Relaxed structures from a DFT study of these cases:
- a Si vacancy with added 4 H near the interface of HfO2 on Si(001)
- a Si vacancy near the interface of HfO2 on Si(001)

They can include metastable forms and reference structures, such as a clean host or a free molecule. Learned potentials proposed many of the starting structures, and made any amorphous part.

A periodic cell (H8Hf39O90Si103), relaxed in r2SCAN:
240
Lattice="10.8885 0 0 0 10.8885 0 -0.3885 -0.5417 31.6355" pbc="T T T"
O 1.315 9.352 0.12
O 1.193 4.156 0.217
Si 7.628 8.364 0.358
Si 0.146 10.48 0.388
Si 5.34 10.688 0.394
Si 2.39 3.065 0.521
Si 10.862 5.183 0.623
Si 7.429 3.174 0.695
Si 5.811 4.968 0.702
Si 2.374 8.217 0.654
Si 1.222 1.312 1.658
Si 9.31 9.471 1.664
Si 6.523 1.325 1.792
Si 9.296 4.016 1.888
Si 3.956 4.104 1.898
Si 1.127 6.744 1.937
Si 6.683 6.787 1.871
Si 3.913 9.49 1.85
Si 2.544 0.014 3.147
Si 7.999 -0.022 3.075
Si 10.715 2.603 3.122
Si 5.209 2.652 3.236
Si 2.574 5.445 3.244
Si 5.273 8.122 3.202
Si 10.617 8.149 3.169
Si 8.047 5.465 3.262
Si 9.341 1.3 4.509
Si 1.182 4.018 4.505
Si 6.615 4.057 4.53
Si 1.146 9.521 4.486
Si 6.656 9.517 4.498
Si 3.873 1.319 4.59
Si 3.901 6.805 4.597
Si 9.376 6.802 4.622
Si 5.285 -0.034 5.887
Si 10.693 -0.036 5.89
Si 2.53 2.7 5.918
Si 7.99 2.69 5.867
Si 5.263 5.412 5.917
Si 10.75 5.404 5.903
Si 2.51 8.174 5.892
Si 7.983 8.169 5.912
Si 1.167 1.334 7.245
Si 9.348 4.053 7.224
Si 3.902 9.514 7.239
Si 6.634 1.337 7.26
Si 3.898 4.06 7.29
Si 1.202 6.777 7.282
Si 6.627 6.794 7.251
Si 9.349 9.505 7.284
Si 2.55 -0.008 8.594
Si 7.99 -0.018 8.642
Si 5.276 2.694 8.637
Si 10.718 2.717 8.581
Si 7.999 5.426 8.584
Si 5.242 8.136 8.593
Si 10.71 8.137 8.636
Si 2.555 5.43 8.667
Si 3.862 1.357 9.989
Si 9.395 1.364 9.95
Si 1.167 4.041 9.993
Si 6.638 4.105 9.966
Si 3.953 6.781 10.014
Si 9.347 6.757 9.985
Si 1.218 9.509 9.964
Si 6.587 9.489 9.966
Si -0.119 0.013 11.309
Si 5.215 -0.031 11.319
Si 8.066 2.771 11.269
Si 7.927 8.085 11.311
Si 2.571 8.152 11.34
Si 2.569 2.761 11.384
Si 5.237 5.361 11.391
Si 10.73 5.425 11.369
Si 6.696 1.355 12.482
Si 9.371 9.469 12.523
Si 1.218 1.364 12.745
Si 1.266 6.758 12.713
Si 4.036 3.912 12.796
Si 9.374 4.079 12.765
Si 6.606 6.726 12.757
Si 3.89 9.502 12.759
H 6.003 2.184 13.486
Si 8.017 -0.007 13.755
Si 10.701 8.148 13.9
Si 2.692 5.367 14.019
Si -0.106 2.751 14.136
Si 5.225 8.094 14.107
Si 2.528 -0.023 14.157
Si 8.015 5.419 14.172
H 5.55 3.75 14.7
H 4.847 1.86 14.789
Si 6.675 9.607 15.141
Si 9.236 1.327 15.218
Si 9.488 6.799 15.37
Si 1.107 9.431 15.364
Si 1.336 4.112 15.501
Si 3.91 6.736 15.581
Si 3.869 1.196 15.687
Si 6.636 4.18 15.664
Si 8.135 8.368 16.406
Si 10.344 -0.245 16.493
Si 1.99 7.652 16.606
Si 7.65 2.298 16.661
Si 0.356 5.896 16.677
Si 5.537 -0.041 16.785
Si 2.941 3.008 16.909
Si 5.154 5.312 17.115
O 9.195 9.534 17.178
O 6.59 1.157 17.308
O 7.069 7.704 17.401
O 4.05 4.096 17.539
H 8.375 2.809 17.864
O 10.628 0.482 17.965
H 2.175 8.117 18.003
O 5.079 9.86 18.058
O -0.007 5.462 18.207
O 2.457 2.377 18.374
O 5.676 5.911 18.57
H 6.426 2.689 19.015
Hf 5.958 8.026 19.029
Hf 9.249 10.27 19.226
Hf 0.991 1.43 19.425
O 7.665 9.121 19.466
O 1.674 10.332 19.529
O 5.962 3.291 19.609
O 3.848 7.881 19.599
Hf 3.654 9.984 19.715
O 8.08 0.933 19.84
O 10.584 2.883 19.787
O 8.6 6.247 19.836
Hf 10.111 4.902 19.918
O 4.529 1.012 19.995
Hf 3.921 3.13 20.201
O 10.116 8.785 20.23
Hf 6.845 5.11 20.43
O 2.471 4.509 20.473
O 8.457 3.825 20.569
O 10.468 0.419 20.745
O 5.385 9.542 20.729
O 6.54 7.185 20.789
Hf 6.363 0.476 20.875
O 2.13 1.948 21.04
O 4.816 4.999 21.021
Hf 3.28 6.563 21.102
Hf 8.432 7.905 21.175
Hf 9.157 2.058 21.324
O 0.339 5.295 21.508
Hf 0.828 9.595 21.455
O 1.495 7.655 21.565
O 2.914 10.078 21.637
O 7.548 9.922 21.918
O 7.232 1.9 22.091
O 4.139 2.814 22.214
Hf 1.607 3.793 22.264
O 9.118 6.347 22.401
O 4.368 7.531 22.366
O -0.273 2.823 22.543
O 6.891 4.977 22.465
O 5.25 0.347 22.712
Hf 3.226 0.855 22.747
O 10.094 8.726 22.76
Hf 5.635 8.958 22.832
O 3.004 5.357 22.907
Hf 0.14 6.765 22.992
Hf 5.027 4.507 23.21
O 1.002 -0.288 23.262
O 7.419 7.973 23.272
O 9.149 0.78 23.388
O 2.012 2.241 23.631
Hf 8.584 9.757 23.766
O 0.834 5.028 24.03
Hf 7.833 6.002 24.022
Hf 0.175 1.458 24.066
Hf 6.779 1.472 24.06
O 6.084 3.263 24.343
O 1.619 7.712 24.328
O 3.267 -0.25 24.497
O 5.725 5.994 24.507
O 6.683 10.338 24.519
O 9.922 6.659 24.825
O 4.918 8.578 24.766
Hf 2.61 5.963 24.929
O 3.684 4.213 25.083
O 8.543 4.421 25.195
Hf 1.641 9.558 25.278
O 5.094 1.37 25.544
O 0.245 2.844 25.514
O 7.984 1.505 25.748
O 8.91 9.612 25.71
O 0.696 0.386 25.777
Hf 10.509 4.786 25.756
O 7.643 7.048 25.841
Hf 4.777 10.296 25.894
Hf 5.664 7.241 26.119
Hf 4.341 2.976 26.451
O 1.406 5.64 26.52
O 3.644 6.814 26.465
Hf 9.411 7.75 26.585
O 0.354 8.674 26.73
Hf 7.775 3.276 26.816
O 3.05 9.483 26.778
O 5.917 4.173 26.877
O 6.205 9.181 27.043
Hf 7.995 -0.142 27.302
Hf 0.455 1.813 27.349
O 2.474 2.69 27.35
O 9.757 3.366 27.326
O 9.884 5.97 27.492
O 4.485 0.334 27.913
O 9.8 0.488 27.859
O 7.076 1.688 27.996
Hf 2.326 6.665 28.109
O 6.106 6.717 28.108
O 8.889 8.889 28.209
O 1.419 0.214 28.527
O 7.815 4.308 28.716
O 3.656 5.27 28.656
Hf -0.081 9.717 28.701
O 4.72 2.94 28.754
Hf 3.116 9.927 28.808
Hf 5.845 4.872 28.874
Hf 10.06 4.606 29.01
O 1.631 8.463 28.993
O 0.496 2.963 29.082
O 6.921 -0.453 29.171
Hf 2.465 3.62 29.167
O 1.177 5.364 29.156
O 4.35 8.411 29.199
Hf 6.34 8.469 29.186
Hf 5.629 1.16 29.278
O 7.482 7.338 30.463
O 10.192 10.256 30.504
O 4.399 -0.07 30.598
O 2.765 2.403 30.718
H 7.229 2.305 30.837
O 5.345 4.867 30.777
O 9.756 5.119 30.891
H 2.636 7 31.129
O 6.064 8.993 31.521

A periodic cell (H8Hf39O90Si103, charge +2), relaxed in HSE06:
240
Lattice="10.8885 0 0 0 10.8885 0 -0.3885 -0.5417 31.6355" pbc="T T T"
O 1.336 9.355 0.16
O 1.199 4.14 0.268
Si 7.643 8.373 0.377
Si 0.163 10.477 0.4
Si 5.366 10.697 0.415
Si 2.402 3.059 0.537
Si 10.872 5.175 0.637
Si 7.449 3.174 0.733
Si 5.831 4.957 0.721
Si 2.392 8.217 0.676
Si 1.235 1.307 1.671
Si 9.329 9.47 1.679
Si 6.542 1.324 1.82
Si 9.31 4.016 1.91
Si 3.977 4.091 1.913
Si 1.141 6.738 1.945
Si 6.697 6.786 1.879
Si 3.932 9.493 1.862
Si 8.019 -0.025 3.084
Si 10.73 2.596 3.126
Si 2.559 0.01 3.152
Si 2.59 5.437 3.242
Si 5.287 8.118 3.204
Si 10.631 8.142 3.173
Si 5.226 2.643 3.252
Si 8.059 5.465 3.267
Si 9.357 1.295 4.51
Si 1.198 4.011 4.495
Si 6.636 4.052 4.532
Si 1.161 9.514 4.481
Si 6.673 9.511 4.494
Si 3.886 1.307 4.596
Si 3.915 6.798 4.587
Si 9.389 6.798 4.623
Si 5.3 -0.049 5.882
Si 10.703 -0.048 5.878
Si 2.538 2.691 5.906
Si 8.012 2.683 5.865
Si 5.276 5.406 5.899
Si 10.769 5.395 5.887
Si 2.522 8.162 5.877
Si 7.997 8.167 5.903
Si 1.177 1.32 7.222
Si 6.65 1.327 7.241
Si 9.381 4.049 7.217
Si 6.642 6.783 7.224
Si 3.91 9.493 7.224
Si 3.908 4.053 7.26
Si 1.206 6.774 7.263
Si 9.36 9.499 7.272
Si 8.029 5.434 8.548
Si 2.543 -0.036 8.562
Si 7.999 -0.025 8.622
Si 5.281 2.689 8.596
Si 10.737 2.688 8.573
Si 2.567 5.417 8.635
Si 5.269 8.122 8.569
Si 10.718 8.128 8.62
Si 3.892 1.313 9.919
Si 9.398 1.351 9.934
Si 6.68 4.078 9.892
Si 1.211 9.501 9.95
Si 6.602 9.476 9.937
Si 1.172 4.061 9.971
Si 3.922 6.796 9.975
Si 9.355 6.758 9.969
Si 8.074 2.767 11.239
Si 5.211 -0.068 11.274
Si -0.133 -0.001 11.295
Si 2.525 2.621 11.326
Si 5.378 5.437 11.302
Si 7.944 8.1 11.293
Si 2.569 8.158 11.33
Si 10.714 5.408 11.355
Si 6.619 1.402 12.401
Si 3.743 4.257 12.427
Si 9.329 9.51 12.532
Si 9.351 4.079 12.749
Si 1.233 6.769 12.663
Si 3.875 9.513 12.742
Si 1.169 1.328 12.772
Si 6.635 6.78 12.774
H 5.768 2.326 13.214
Si 7.936 0.063 13.757
Si 10.668 8.159 13.905
Si -0.147 2.752 14.122
Si 2.639 5.414 14.109
Si 5.209 8.126 14.089
Si 2.504 -0.046 14.159
Si 8.015 5.432 14.16
H 4.763 1.875 14.702
H 5.54 3.76 14.675
Si 6.648 9.629 15.139
Si 9.2 1.345 15.222
Si 9.463 6.814 15.375
Si 1.07 9.431 15.366
Si 1.279 4.088 15.502
Si 6.599 4.224 15.626
Si 3.911 6.787 15.577
Si 3.836 1.206 15.654
Si 8.102 8.389 16.411
Si 10.306 -0.236 16.503
Si 7.6 2.332 16.634
Si 1.96 7.652 16.595
Si 0.322 5.894 16.677
Si 5.505 -0.023 16.775
Si 2.908 3.002 16.894
Si 5.121 5.335 17.099
O 9.167 9.541 17.163
O 6.553 1.187 17.251
O 4.016 4.116 17.418
O 7.014 7.726 17.366
H 8.299 2.886 17.827
O 10.608 0.477 17.957
H 2.193 8.076 17.993
O 5.04 9.893 18.03
O -0.033 5.442 18.186
O 2.429 2.372 18.332
O 5.622 5.932 18.534
H 6.435 2.699 19.056
Hf 5.941 8.031 19.05
Hf 9.24 10.271 19.245
Hf 0.993 1.436 19.444
O 7.671 9.1 19.451
O 1.671 10.34 19.521
O 5.943 3.333 19.584
O 3.837 7.902 19.593
Hf 3.652 10.003 19.738
O 8.065 0.928 19.846
O 10.573 2.877 19.781
O 8.595 6.228 19.841
Hf 10.102 4.892 19.931
O 4.548 1.022 20.008
O 10.107 8.789 20.241
Hf 3.938 3.128 20.284
O 2.483 4.507 20.497
Hf 6.851 5.099 20.475
O 8.46 3.815 20.586
O 10.465 0.42 20.735
O 5.397 9.536 20.712
O 6.539 7.167 20.772
Hf 6.362 0.465 20.908
O 2.142 1.956 21.036
O 4.823 4.993 21.052
Hf 3.283 6.57 21.125
Hf 8.426 7.902 21.184
Hf 9.156 2.046 21.345
O 0.334 5.296 21.508
Hf 0.824 9.59 21.463
O 1.496 7.655 21.572
O 2.91 10.079 21.635
O 7.557 9.909 21.912
O 7.232 1.885 22.117
O 4.148 2.802 22.258
Hf 1.596 3.808 22.288
O 9.117 6.357 22.404
O 4.373 7.545 22.367
O -0.274 2.82 22.541
O 6.898 4.964 22.492
O 5.234 0.321 22.719
Hf 3.202 0.834 22.784
O 10.107 8.733 22.767
O 3.006 5.371 22.918
Hf 5.636 8.964 22.862
Hf 0.136 6.771 23.003
O 1.03 -0.262 23.248
Hf 5.027 4.516 23.249
O 7.423 7.974 23.267
O 9.171 0.767 23.381
O 2.004 2.248 23.632
Hf 8.585 9.756 23.776
O 0.836 5.034 24.034
Hf 7.843 6.005 24.042
Hf 0.174 1.46 24.075
Hf 6.759 1.472 24.091
O 1.609 7.716 24.339
O 6.061 3.259 24.384
O 3.267 -0.265 24.518
O 5.742 5.999 24.52
O 6.691 10.332 24.508
O 9.919 6.653 24.831
O 4.929 8.574 24.784
Hf 2.604 5.973 24.941
O 3.689 4.231 25.086
O 8.548 4.42 25.211
Hf 1.641 9.553 25.303
O 0.248 2.84 25.524
O 5.09 1.353 25.56
O 8.915 9.604 25.716
O 0.696 0.382 25.773
O 7.979 1.501 25.752
Hf 10.511 4.78 25.767
O 7.649 7.051 25.85
Hf 4.776 10.283 25.919
Hf 5.672 7.235 26.142
Hf 4.355 2.985 26.445
O 1.407 5.641 26.526
O 3.645 6.813 26.475
Hf 9.415 7.746 26.595
O 0.356 8.675 26.75
Hf 7.786 3.274 26.837
O 3.053 9.477 26.794
O 5.927 4.17 26.898
O 6.21 9.17 27.052
Hf 8.016 -0.145 27.315
O 9.771 3.367 27.336
Hf 0.472 1.808 27.357
O 2.492 2.689 27.351
O 9.893 5.964 27.5
O 4.497 0.313 27.93
O 9.818 0.482 27.869
O 7.095 1.681 28.006
Hf 2.326 6.649 28.116
O 6.112 6.712 28.128
O 8.901 8.89 28.214
O 1.431 0.204 28.533
O 7.821 4.3 28.726
O 3.665 5.262 28.668
Hf -0.068 9.714 28.708
O 4.729 2.929 28.758
Hf 3.124 9.916 28.819
Hf 5.849 4.861 28.888
Hf 10.073 4.599 29.018
O 1.648 8.452 29.001
O 0.513 2.959 29.082
O 6.936 -0.457 29.174
Hf 2.481 3.61 29.171
O 1.19 5.349 29.166
O 4.38 8.433 29.237
Hf 6.36 8.469 29.193
Hf 5.643 1.149 29.276
O 7.493 7.349 30.489
O 10.215 10.244 30.522
O 4.436 -0.048 30.634
O 2.767 2.408 30.739
O 5.359 4.832 30.798
H 7.266 2.3 30.886
O 9.772 5.097 30.906
H 2.653 7.002 31.155
O 6.092 9.007 31.565

A periodic cell (H8Hf39O90Si103, charge +1, net moment 1 μB), relaxed in HSE06:
240
Lattice="10.8885 0 0 0 10.8885 0 -0.3885 -0.5417 31.6355" pbc="T T T"
O 1.328 9.356 0.154
O 1.193 4.144 0.258
Si 7.634 8.373 0.376
Si 0.157 10.48 0.4
Si 5.356 10.695 0.413
Si 2.395 3.062 0.54
Si 10.867 5.178 0.638
Si 7.439 3.176 0.733
Si 5.824 4.962 0.722
Si 2.383 8.22 0.68
Si 1.228 1.31 1.674
Si 9.32 9.474 1.678
Si 6.532 1.325 1.819
Si 9.304 4.019 1.91
Si 3.967 4.098 1.912
Si 1.133 6.741 1.949
Si 6.69 6.79 1.882
Si 3.924 9.495 1.866
Si 8.01 -0.023 3.087
Si 10.723 2.6 3.131
Si 2.551 0.014 3.158
Si 2.583 5.441 3.249
Si 5.28 8.121 3.21
Si 10.622 8.147 3.175
Si 5.216 2.648 3.251
Si 8.052 5.468 3.271
Si 9.349 1.299 4.515
Si 1.191 4.015 4.505
Si 6.625 4.056 4.533
Si 1.153 9.516 4.487
Si 6.666 9.514 4.501
Si 3.879 1.315 4.599
Si 3.908 6.802 4.597
Si 9.383 6.802 4.628
Si 5.293 -0.04 5.886
Si 10.698 -0.042 5.886
Si 2.533 2.696 5.916
Si 8 2.688 5.867
Si 5.269 5.408 5.909
Si 10.761 5.401 5.897
Si 2.514 8.167 5.886
Si 7.989 8.169 5.911
Si 1.17 1.327 7.234
Si 9.364 4.052 7.218
Si 6.633 6.789 7.237
Si 3.905 9.505 7.227
Si 6.641 1.333 7.251
Si 3.903 4.057 7.277
Si 1.205 6.774 7.276
Si 9.354 9.502 7.279
Si 2.543 -0.025 8.574
Si 7.995 -0.022 8.63
Si 5.278 2.691 8.616
Si 10.725 2.705 8.572
Si 8.016 5.432 8.562
Si 5.251 8.13 8.573
Si 10.714 8.131 8.627
Si 2.562 5.421 8.653
Si 3.879 1.325 9.947
Si 9.399 1.355 9.937
Si 6.667 4.089 9.923
Si 6.596 9.476 9.942
Si 1.171 4.042 9.979
Si 3.944 6.789 9.989
Si 9.355 6.755 9.976
Si 1.215 9.5 9.956
Si 8.074 2.765 11.246
Si 5.214 -0.06 11.283
Si -0.129 0.002 11.296
Si 2.534 2.672 11.336
Si 5.322 5.415 11.325
Si 2.57 8.15 11.331
Si 7.938 8.093 11.294
Si 10.725 5.413 11.357
Si 6.645 1.383 12.424
Si 9.335 9.501 12.524
Si 3.877 4.102 12.593
Si 1.241 6.768 12.687
Si 3.88 9.505 12.744
Si 1.189 1.338 12.755
Si 9.363 4.078 12.75
Si 6.625 6.757 12.758
H 5.839 2.278 13.294
Si 7.96 0.041 13.751
Si 10.673 8.16 13.89
Si -0.128 2.75 14.122
Si 2.647 5.406 14.068
Si 5.215 8.11 14.09
Si 2.51 -0.041 14.152
Si 8.018 5.429 14.156
H 4.78 1.876 14.724
H 5.552 3.744 14.692
Si 6.657 9.618 15.134
Si 9.215 1.336 15.214
Si 9.474 6.81 15.364
Si 1.08 9.427 15.355
Si 1.303 4.098 15.499
Si 6.618 4.211 15.635
Si 3.908 6.762 15.571
Si 3.844 1.2 15.661
Si 8.116 8.381 16.401
Si 10.321 -0.242 16.493
Si 7.62 2.318 16.634
Si 1.97 7.65 16.589
Si 0.333 5.894 16.669
Si 5.517 -0.029 16.771
Si 2.921 3.005 16.896
Si 5.133 5.327 17.097
O 9.178 9.538 17.166
O 6.565 1.179 17.262
O 7.038 7.723 17.378
O 4.032 4.107 17.459
H 8.326 2.855 17.833
O 10.618 0.475 17.956
H 2.182 8.095 17.985
O 5.055 9.886 18.039
O -0.031 5.452 18.186
O 2.445 2.377 18.349
O 5.645 5.925 18.54
H 6.417 2.704 19.024
Hf 5.95 8.031 19.035
Hf 9.245 10.268 19.233
Hf 0.993 1.433 19.43
O 7.672 9.105 19.46
O 1.675 10.34 19.524
O 5.946 3.317 19.594
O 3.843 7.897 19.594
Hf 3.656 9.997 19.729
O 8.073 0.923 19.845
O 10.578 2.879 19.781
O 8.599 6.234 19.845
Hf 10.107 4.896 19.919
O 4.54 1.019 20.01
Hf 3.926 3.13 20.25
O 10.11 8.789 20.24
O 2.478 4.513 20.49
Hf 6.847 5.104 20.453
O 8.459 3.818 20.57
O 10.469 0.421 20.733
O 5.394 9.541 20.718
O 6.539 7.171 20.77
Hf 6.363 0.47 20.897
O 2.137 1.958 21.033
O 4.82 4.996 21.039
Hf 3.285 6.57 21.116
Hf 8.425 7.902 21.179
Hf 9.158 2.052 21.328
O 0.331 5.295 21.507
Hf 0.825 9.593 21.458
O 1.495 7.655 21.57
O 2.911 10.082 21.634
O 7.549 9.914 21.919
O 7.239 1.888 22.107
O 4.139 2.811 22.238
Hf 1.599 3.804 22.277
O 9.117 6.357 22.408
O 4.373 7.542 22.366
O -0.274 2.818 22.539
O 6.895 4.971 22.479
O 5.241 0.335 22.717
Hf 3.211 0.845 22.766
O 10.102 8.732 22.766
O 3.006 5.369 22.914
Hf 5.635 8.966 22.852
Hf 0.137 6.769 22.998
Hf 5.027 4.514 23.231
O 1.021 -0.272 23.253
O 7.419 7.973 23.267
O 9.164 0.768 23.39
O 2.006 2.245 23.627
Hf 8.583 9.754 23.772
O 0.837 5.034 24.033
Hf 7.839 6.002 24.035
Hf 0.175 1.459 24.069
Hf 6.767 1.471 24.079
O 1.612 7.714 24.335
O 6.065 3.257 24.361
O 3.271 -0.259 24.507
O 5.74 5.995 24.517
O 6.685 10.333 24.509
O 9.921 6.652 24.83
O 4.928 8.574 24.779
Hf 2.606 5.969 24.936
O 3.689 4.227 25.084
O 8.547 4.419 25.21
Hf 1.643 9.558 25.29
O 0.245 2.84 25.519
O 5.094 1.359 25.56
O 8.908 9.604 25.714
O 0.7 0.386 25.771
O 7.976 1.5 25.755
Hf 10.511 4.782 25.764
O 7.649 7.05 25.846
Hf 4.778 10.286 25.909
Hf 5.672 7.236 26.135
Hf 4.351 2.983 26.446
O 1.409 5.641 26.524
O 3.646 6.811 26.471
Hf 9.417 7.747 26.59
O 0.354 8.681 26.737
Hf 7.787 3.271 26.836
O 3.054 9.483 26.785
O 5.928 4.162 26.894
O 6.207 9.169 27.05
Hf 8.013 -0.147 27.315
O 9.772 3.369 27.334
Hf 0.47 1.809 27.352
O 2.489 2.688 27.352
O 9.895 5.966 27.498
O 4.5 0.313 27.926
O 9.817 0.483 27.864
O 7.099 1.68 28.013
Hf 2.332 6.649 28.114
O 6.11 6.709 28.124
O 8.904 8.891 28.211
O 1.431 0.205 28.529
O 7.823 4.3 28.723
O 3.666 5.258 28.663
Hf -0.069 9.715 28.706
O 4.73 2.926 28.759
Hf 3.123 9.918 28.812
Hf 5.849 4.859 28.887
Hf 10.075 4.601 29.017
O 1.644 8.453 28.991
O 0.512 2.96 29.08
O 6.933 -0.463 29.172
Hf 2.478 3.609 29.173
O 1.193 5.35 29.162
O 4.365 8.42 29.222
Hf 6.348 8.465 29.194
Hf 5.644 1.147 29.279
O 7.484 7.349 30.486
O 10.215 10.248 30.517
O 4.427 -0.057 30.623
O 2.762 2.409 30.739
O 5.359 4.836 30.794
H 7.249 2.304 30.882
O 9.772 5.102 30.901
H 2.645 7.006 31.157
O 6.079 9.003 31.554

A periodic cell (H8Hf39O90Si103), relaxed in HSE06:
240
Lattice="10.8885 0 0 0 10.8885 0 -0.3885 -0.5417 31.6355" pbc="T T T"
O 1.338 9.352 0.18
O 1.187 4.133 0.296
Si 7.64 8.384 0.391
Si 0.167 10.48 0.405
Si 5.37 10.713 0.439
Si 2.406 3.068 0.547
Si 5.835 4.967 0.734
Si 10.873 5.183 0.658
Si 2.397 8.222 0.701
Si 7.451 3.179 0.756
Si 1.239 1.311 1.683
Si 9.331 9.476 1.691
Si 6.545 1.333 1.85
Si 9.309 4.025 1.933
Si 3.977 4.1 1.926
Si 6.698 6.794 1.897
Si 3.934 9.502 1.885
Si 1.144 6.742 1.969
Si 8.022 -0.025 3.107
Si 10.731 2.598 3.144
Si 2.554 0.014 3.175
Si 5.285 8.121 3.227
Si 10.629 8.147 3.192
Si 5.22 2.653 3.272
Si 2.591 5.438 3.267
Si 8.053 5.47 3.292
Si 9.358 1.297 4.534
Si 1.197 4.011 4.52
Si 1.157 9.515 4.506
Si 6.673 9.511 4.518
Si 3.883 1.314 4.616
Si 6.625 4.058 4.556
Si 3.914 6.8 4.615
Si 9.387 6.802 4.645
Si 5.297 -0.045 5.901
Si 10.702 -0.047 5.909
Si 2.537 2.693 5.933
Si 7.997 2.68 5.881
Si 5.27 5.407 5.935
Si 10.762 5.395 5.91
Si 2.516 8.163 5.903
Si 7.993 8.164 5.932
Si 9.359 4.045 7.227
Si 3.911 9.499 7.243
Si 1.178 1.321 7.253
Si 6.643 1.323 7.272
Si 3.904 4.051 7.299
Si 1.203 6.769 7.29
Si 6.637 6.785 7.263
Si 9.355 9.497 7.303
Si 2.554 -0.032 8.592
Si 5.277 2.679 8.637
Si 10.712 2.692 8.577
Si 8.015 5.418 8.583
Si 5.255 8.131 8.597
Si 10.712 8.121 8.647
Si 7.991 -0.033 8.657
Si 2.556 5.416 8.666
Si 6.665 4.073 9.945
Si 3.878 1.319 9.978
Si 9.399 1.344 9.957
Si 1.139 4.039 9.974
Si 9.346 6.745 9.997
Si 3.941 6.789 9.998
Si 1.219 9.495 9.966
Si 6.589 9.475 9.984
Si 5.211 -0.058 11.338
Si -0.126 -0.018 11.312
Si 2.48 2.666 11.316
Si 8.077 2.751 11.273
Si 5.313 5.413 11.324
Si 2.569 8.147 11.343
Si 7.932 8.073 11.327
Si 10.714 5.402 11.379
Si 6.721 1.316 12.474
Si 9.375 9.448 12.544
Si 3.824 4.104 12.566
Si 1.242 6.761 12.694
Si 1.188 1.315 12.776
Si 9.369 4.051 12.781
Si 6.62 6.72 12.787
Si 3.879 9.479 12.778
H 4.594 3.179 13.411
H 6.056 2.149 13.492
Si 8.029 -0.026 13.777
Si 10.691 8.122 13.92
Si 2.63 5.418 14.066
Si 5.216 8.074 14.12
Si 2.503 -0.071 14.184
Si -0.127 2.716 14.156
Si 8.017 5.389 14.191
H 4.785 1.809 14.731
H 5.635 3.606 14.827
Si 6.671 9.584 15.138
Si 9.225 1.302 15.267
Si 9.477 6.778 15.386
Si 1.082 9.391 15.399
Si 1.318 4.088 15.496
Si 3.918 6.714 15.608
Si 3.851 1.162 15.685
Si 6.681 4.156 15.725
Si 8.104 8.338 16.427
Si 10.309 10.595 16.546
Si 1.977 7.606 16.624
Si 0.331 5.856 16.697
Si 5.529 -0.068 16.773
Si 7.658 2.268 16.75
Si 2.921 2.978 16.896
Si 5.16 5.258 17.139
O 9.161 9.489 17.193
O 6.589 1.107 17.278
O 6.992 7.642 17.342
O 4.066 4.027 17.521
H 8.401 2.746 17.94
O 10.595 0.414 18.006
H 2.189 8.04 18.023
O 5.05 9.842 18.011
O -0.047 5.409 18.201
O 2.348 2.378 18.305
O 5.674 5.815 18.588
Hf 5.979 8 19.051
Hf 9.227 10.233 19.304
O 7.726 8.976 19.423
Hf 0.998 1.407 19.456
O 1.683 10.313 19.541
O 3.902 7.907 19.602
Hf 3.682 10.002 19.734
O 10.568 2.84 19.785
O 8.077 0.89 19.895
O 4.336 1.068 19.944
O 8.57 6.15 19.866
Hf 10.106 4.861 19.961
O 5.967 3.028 20.062
Hf 3.94 3.176 20.236
O 10.117 8.758 20.306
O 2.49 4.576 20.503
Hf 6.829 4.968 20.49
O 8.505 3.78 20.66
O 5.49 9.739 20.654
O 10.489 0.387 20.77
Hf 6.243 0.9 20.796
O 6.523 7.141 20.78
O 2.087 1.986 21.066
O 4.816 5.068 21.093
Hf 3.337 6.627 21.154
Hf 8.386 7.863 21.187
Hf 9.21 2.013 21.382
O 0.338 5.284 21.54
Hf 0.85 9.588 21.48
O 1.515 7.655 21.587
O 2.938 10.083 21.644
O 7.629 9.894 21.902
O 7.316 1.937 22.203
O 4.036 2.89 22.259
Hf 1.654 3.822 22.291
O 4.412 7.681 22.349
O 9.137 6.361 22.432
O 6.903 4.935 22.527
O -0.225 2.829 22.559
O 5.238 0.481 22.663
Hf 3.19 0.875 22.757
O 10.183 8.745 22.849
Hf 5.707 9.112 22.768
O 3.028 5.45 22.947
Hf 0.157 6.775 23.004
Hf 5.007 4.544 23.245
O 1.076 -0.234 23.268
O 7.426 7.973 23.267
O 9.238 0.771 23.402
O 2.033 2.27 23.682
Hf 8.622 9.766 23.728
Hf 7.843 6.019 24.037
Hf 0.208 1.49 24.094
Hf 6.77 1.496 24.112
O 0.862 5.057 24.067
O 5.949 3.244 24.43
O 1.629 7.743 24.355
O 6.683 10.365 24.433
O 3.305 -0.243 24.505
O 5.742 6.002 24.529
O 4.98 8.598 24.771
O 9.935 6.661 24.85
Hf 2.61 6.012 24.958
O 3.667 4.269 25.097
O 8.553 4.426 25.234
Hf 1.661 9.592 25.273
O 0.253 2.869 25.549
O 5.135 1.332 25.619
O 8.866 9.618 25.717
O 0.733 0.414 25.797
O 7.99 1.521 25.775
Hf 10.522 4.812 25.78
O 7.66 7.049 25.861
Hf 4.786 10.275 25.91
Hf 5.685 7.261 26.114
Hf 4.401 3.013 26.396
O 3.664 6.843 26.496
O 1.417 5.674 26.557
Hf 9.42 7.779 26.581
O 0.351 8.728 26.737
O 3.058 9.501 26.793
Hf 7.818 3.29 26.873
O 5.958 4.183 26.915
O 6.233 9.195 27.063
Hf 8.028 -0.132 27.325
O 2.531 2.701 27.345
Hf 0.5 1.834 27.365
O 9.796 3.395 27.37
O 9.909 5.999 27.522
O 9.838 0.504 27.87
O 4.515 0.311 27.959
O 7.123 1.698 28.04
Hf 2.352 6.668 28.13
O 6.122 6.732 28.128
O 8.918 8.911 28.222
O 1.449 0.225 28.555
O 3.694 5.284 28.683
Hf -0.056 9.731 28.694
O 4.75 2.945 28.777
O 7.84 4.325 28.752
Hf 3.132 9.934 28.812
Hf 5.869 4.884 28.896
Hf 10.115 4.633 29.03
O 1.653 8.465 28.998
O 0.555 2.984 29.09
O 6.949 -0.448 29.195
Hf 2.528 3.618 29.162
O 1.225 5.367 29.192
Hf 6.362 8.481 29.188
Hf 5.655 1.161 29.287
O 4.383 8.446 29.255
O 7.485 7.365 30.502
O 10.23 10.244 30.526
O 4.45 -0.025 30.663
O 2.777 2.432 30.753
O 5.374 4.846 30.812
H 7.275 2.302 30.913
O 9.788 5.114 30.923
H 2.661 7.006 31.181
O 6.093 9.021 31.6
